Simulation summary

1. HfThSr<sub>2</sub>P<sub>4</sub> (P2/m): HSE06 calculated band gap 0.23 eV
2. Al<sub>2</sub>GeCl<sub>8</sub> (C2/m): HSE06 calculated least direct gap 4.99 eV, calculated band gap with spin-orbit coupling 4.69 eV
3. MoTa<sub>4</sub> (I4/mmm): r2SCAN colour CIELAB (L*) 75, colour CIELAB (a*) 0.00, colour CIELAB (b*) 0.00, colour CIELAB (C*) 0.00
4. UPdSr<sub>2</sub>O<sub>6</sub> (C2/m): r2SCAN formation energy -2.79 eV per atom
5. InAl2Br8 (C2/m): r²SCAN+rVV10 largest spin moment within a sphere 0.32 μB
6. Mo<sub>5</sub>As<sub>4</sub> (I4/m): r2SCAN reflectance (450 nm) 49 %, reflectance (550 nm) 48 %, reflectance (633 nm) 50 %, reflectance (650 nm) 51 %
7. Cu2AgFrSe2 (C2/m): r²SCAN+rVV10 shifted to the HSE06 gap calculated onset above band gap 0.03 eV, onset of direct absorption at 10 per μm 3.00 eV, direct absorption at 589 nm 0.00 per μm, efficiency of an ideal solar cell 0.5 μm thick by direct absorption 9.4 %
8. Hf<sub>4</sub>Se (I-42d): r2SCAN (remark: metallic, and in good metals electrons carry most of the heat) bulk over shear modulus 2.25, longitudinal sound speed 3.94 km/s, transverse sound speed 2.08 km/s, mean sound speed 2.32 km/s, Debye temperature 250 K, minimum lattice thermal conductivity 0.59 W/(m K)